Calculated properties

rev-vdW-DF2 with spin-orbit coupling predicts that the ML SnSe2/ML In2S3 vdW heterostructure (In2S3 in the polar α-In2Se3 phase) (1×1 polar layer strained to the 1×1 SnSe2 lattice, with its polarization and tetrahedrally coordinated side toward the overlayer) (remark: not checked against measurements) has a conduction band edge of SnSe2 relative to the vacuum below the polar layer of -6.835 eV.